{"compound": "ScPd4P2", "space_group": "P42/mnm, tetragonal", "method": "DFT-r2SCAN", "net magnetization [Bohr magnetons per atom]": 0.00}
{"compound": "Be3N2", "space_group": "P63/mmc", "method": "DFT-HSE06", "net magnetization [Bohr magnetons per atom]": 0.00}
{"compound": "ZrZn5", "space_group": "F-43m, cubic", "method": "DFT-r2SCAN", "net magnetization [Bohr magnetons per atom]": 0.00}
{"compound": "Cs2PdTl2", "space_group": "I4/mmm", "method": "optB86b-vdW", "net magnetization [Bohr magnetons per atom]": 0.00}
{"compound": "Nb12N13", "space_group": "I-4m2, tetragonal", "method": "DFT-r2SCAN", "net magnetization [Bohr magnetons per atom]": 0.00}
{"compound": "Zn4CrON4", "space_group": "I-4, tetragonal", "method": "r²SCAN+rVV10", "net magnetization [Bohr magnetons per atom]": 0.00}
{"compound": "HgSn9Se18", "space_group": "C2/m, monoclinic", "method": "r²SCAN+rVV10", "net magnetization [Bohr magnetons per atom]": 0.00}
{"compound": "ScCuSn", "space_group": "P63mc, hexagonal", "method": "DFT-HSE06", "net magnetization [Bohr magnetons per atom]": 0.00}
{"compound": "ScZrCo2Si2", "space_group": "P-62m, hexagonal", "method": "DFT-r2SCAN", "net magnetization [Bohr magnetons per atom]": 0.00}
{"compound": "CsTa2O5F", "space_group": "I-4m2, tetragonal", "method": "DFT-r2SCAN", "net magnetization [Bohr magnetons per atom]": 0.00}
{"compound": "Ge2TeS", "space_group": "P21/c", "method": "r²SCAN+rVV10", "net magnetization [Bohr magnetons per atom]": 0.00}
{"compound": "LiMgGeS3", "space_group": "P-31m", "method": "r²SCAN+rVV10", "net magnetization [Bohr magnetons per atom]": 0.00}
{"compound": "dimorphite (tetraarsenic trisulfide)", "space_group": "Pnma, orthorhombic", "method": "DFT-r2SCAN", "net magnetization [Bohr magnetons per atom]": 0.00}
{"compound": "TaIrSi", "space_group": "Pnma, orthorhombic", "method": "DFT-r2SCAN", "net magnetization [Bohr magnetons per atom]": 0.00}
{"compound": "Zr2AgH3", "space_group": "P4/nmm, tetragonal", "method": "DFT-r2SCAN", "net magnetization [Bohr magnetons per atom]": 0.00}
{"compound": "Ga3VO7", "space_group": "R3m", "method": "DFT-r2SCAN", "net magnetization [Bohr magnetons per atom]": 0.00}
{"compound": "TiWB3", "space_group": "Cmcm, orthorhombic", "method": "DFT-r2SCAN", "net magnetization [Bohr magnetons per atom]": 0.00}
{"compound": "La2CoNi", "space_group": "Amm2, orthorhombic", "method": "DFT-r2SCAN", "net magnetization [Bohr magnetons per atom]": 0.00}
{"compound": "CaZn15S16", "space_group": "P3m1, trigonal", "method": "r²SCANh", "net magnetization [Bohr magnetons per atom]": 0.00}
{"compound": "HfTiSb", "space_group": "I4/mmm, tetragonal", "method": "DFT-r2SCAN", "net magnetization [Bohr magnetons per atom]": 0.00}
{"compound": "Ni3Ru2Al6", "space_group": "Immm, orthorhombic", "method": "DFT-r2SCAN", "net magnetization [Bohr magnetons per atom]": 0.00}
{"compound": "Cu3Ge (tricopper germanide)", "space_group": "P63/mmc, hexagonal", "method": "DFT-r2SCAN", "net magnetization [Bohr magnetons per atom]": 0.00}
{"compound": "SrCa2Br2F4", "space_group": "I4/mmm, tetragonal", "method": "DFT-r2SCAN", "net magnetization [Bohr magnetons per atom]": 0.00}
{"compound": "Ge3Se4Br4", "space_group": "P-42m, tetragonal", "method": "r²SCAN+rVV10", "net magnetization [Bohr magnetons per atom]": 0.00}
{"compound": "Sr3Zr2O7", "space_group": "I4/mmm, tetragonal", "method": "DFT-r2SCAN", "net magnetization [Bohr magnetons per atom]": 0.00}
{"compound": "W5Re2C7", "space_group": "P-6m2, hexagonal", "method": "DFT-r2SCAN", "net magnetization [Bohr magnetons per atom]": 0.00}
{"compound": "Hg(NO3)2", "space_group": "Ccce, orthorhombic", "method": "r²SCAN+D4", "net magnetization [Bohr magnetons per atom]": 0.00}
{"compound": "Y16Ni15PoO56", "space_group": "R-3m, rhombohedral", "method": "r²SCAN+U", "remark": "the magnetic order is undecided", "net magnetization [Bohr magnetons per atom]": 0.02}
{"compound": "Zr6N7Te2", "space_group": "P-3m1, trigonal", "method": "DFT-r2SCAN", "net magnetization [Bohr magnetons per atom]": 0.00}
{"compound": "Mo5As2P4", "space_group": "R3m, rhombohedral", "method": "DFT-r2SCAN", "net magnetization [Bohr magnetons per atom]": 0.00}
{"compound": "Ni7PtGa16S32", "space_group": "Cm, monoclinic", "method": "r²SCAN+rVV10", "remark": "the magnetic order is undecided", "net magnetization [Bohr magnetons per atom]": 0.21}
{"compound": "UVO5", "space_group": "Pbcm, orthorhombic", "method": "r²SCAN+U", "net magnetization [Bohr magnetons per atom]": 0.00}